First-principles data

| crystal | space group | method | remark | energy of mixing from Pb4SeTe3 and Pb4SeS3 in the Cmmm structure [meV/atom] |
|---|---|---|---|---|
| ordered PbSe0.25Te0.25S0.5 | Cmmm | SevenNet-0 (machine-learned potential) | doubtful: the cell and its end members may not have kept one structure | 34.24 |
| Pb4SeTe2S | Cmmm | SevenNet-0 (machine-learned potential) | doubtful: the cell and its end members may not have kept one structure | 38.32 |